formula & symmetry & functional & result \\
\hline
Th2Zn17-type Gd$_{2}$Fe$_{17}$ & - & r²SCAN & optical absorption per unit volume of a small spherical particle in water between 400 and 700 nm 14 μm²/μm³; optical absorption per unit volume of a small spherical particle in water between 700 and 1350 nm 5.4 μm²/μm³ \\
Ni6Pt12Cu & R-3 & r²SCAN & atomic volume 13.9 Å^3/atom \\
CeMoBO6 & P21/c & r2SCAN+U & average Bader volume of Ce 17.1 Å³; average Bader volume of Mo 10.1 Å³; average Bader volume of B 1.4 Å³; average Bader volume of O 14.3 Å³ \\
AgAl$_{11}$O$_{17}$ (silver aluminum oxide) & Cmcm, orthorhombic & r2SCAN + SOC & SOC-induced valence-band spin splitting 0.00 meV; VB spin-splitting coefficient α 0.00 eV Å; spin-splitting energy ΔE (CB) 0.00 meV; spin-splitting parameter α of the conduction band 0.00 eV Å \\